Task: estimate the GAM result for Zn3AsCl3 (space group Pm, #6).
Answer: hole effective mass m_h* harmonically averaged over directions 0.323 m_0

Task: estimate the DFT-r2SCAN result for Rh2Ni (space group C2/m).
Answer: atomic volume 13 Å^3/atom

Task: estimate the DFT-r2SCAN result for In4N3P (space group Cm, #8) (biaxially strained by +0.8% in the (001) plane).
Answer: energy difference ΔE with respect to the unstrained lattice 1.116 meV per atom and average in-plane stress (tensile positive) 1.400 GPa

Task: estimate the LDA (VWN) result for ZrCo5 (space group Cmmm).
Answer: electronic DOS in a window of about ±0.2 eV centered on the Fermi energy 0.960 states/eV per atom, spin polarization ratio near the Fermi energy -43.91 % and largest single-site spin moment (m_max) 1.304 Bohr magnetons

Task: estimate the r2SCAN+D3(BJ)-ATM+SOC result for Ta2Sn2S7Se (space group P3m1, #156).
Answer: heat of formation -0.8 eV per atom

Task: estimate the vdW-DF-cx result for Nb4Mn4Ru4Al3Ga (space group P-43m, #215).
Answer: electronic DOS in a window of about ±0.4 eV centered on the Fermi energy 0.875 states/eV per atom, spin polarization ratio near the Fermi energy -57.61 % and largest single-site spin moment (m_max) 0.925 Bohr magnetons

Q: What does DFT-HSE06 give for YAlGeO5 (space group Pbam, #55)?
A: The calculated minimum vertical band gap is 5.916 eV.

Task: estimate the DFT-r2SCAN result for nickel zinc gallium nitride (Ni4ZnGaN2) (space group P-6m2, #187).
Answer: atomic volume 10 Å^3/atom

Q: What does PET-OMat-S (machine-learned potential) give for cobalt platinum nickel silicide (CoPtNi2Si5) (space group P3m1, #156)?
A: The bulk modulus K is 151 GPa.

Task: estimate the MS-PBEl result for InNi5 (space group P-62m) (remark: doubtful: it includes the strain energy of another functional's geometry).
Answer: heat of formation 0.0 eV per atom

Task: estimate the DFT (LDA) result for In4NPAs2 (space group P3m1, #156) (pressure: 2 GPa).
Answer: electronic DOS in a window of about ±0.2 eV centered on the Fermi energy 0.103 states/eV per atom

Task: estimate the MACE-MPA-0 (machine-learned potential) result for W3Co2Al3 (space group P-62m) (-1.2% biaxial strain in the (11-20) plane).
Answer: energy difference ΔE with respect to the unstrained lattice 2.561 meV per atom and average in-plane stress (tensile positive) -2.341 GPa

Task: estimate the SCAN+rVV10 result for Hf2MnNi3 intermetallic (space group R-3m, #166) (moments aligned ↑↑↓↓) (remark: doubtful).
Answer: ΔE vs. the calculation with initially parallel spins 138.8 meV per Mn atom

Task: estimate the PET-OMat-S (machine-learned potential) result for cesium potassium gold antimonide (CsK2Au3Sb2) (space group R-3m, #166).
Answer: bulk modulus K 15 GPa

Task: estimate the DFT-PBEsol result for MnFe2Co4Ni2 intermetallic (space group P3m1, #156) (remark: doubtful).
Answer: transverse elastic wave velocity in the polycrystal 3.205 km s⁻¹ and θ_D from elastic constants 488.2 K

Q: What does DFT-PBEsol give for a sheet of TiS2 (remark: without LO-TO splitting)?
A: The highest Γ-point phonon frequency is 386 cm⁻¹.